According to PBEsol on HSE06 geometries, Au on Si's site next to Se on Si's site in diamond cubic Si (Fd-3m) (charge 0, spin 1/2, about Cs symmetry, nucleus: Se with 3 Si at 2.42 Å and 1 Au at 2.76 Å, part of the defect, 2.76 Å from the atom with the most spin) (remark: not a gapped ground state in this method; sensitive to the k-mesh; rough, as it's sensitive to the k-mesh; the isotropic part lacks core polarization; in a test radical the isotropic part was over 25% off the all-electron value) has an isotropic ⁷⁷Se hyperfine coupling a of 73.3 MHz and an axial ⁷⁷Se hyperfine coupling b (A∥ = a + 2b) of 2.18 MHz.